Ta2NbWS8 in P3m1 by HSE06 => density of states within about 0.4 eV of the Fermi level 0.429 states/eV per atom
Ta6 Zn7 in #166 by r²SCAN+D3(BJ)+SOC => density of states within about 0.4 eV of the Fermi level 0.497 states/eV per atom